{"formula": "In₄Al₂NAs₅", "sg": "#156", "xc": "vdW-DF-cx", "calculated E_g [eV]": 0.00}
{"formula": "Ca₃CuN₂O", "sg": "#123", "case": "+1% axial strain in the [001] direction", "xc": "HSE06", "calculated E_g [eV]": 0.00}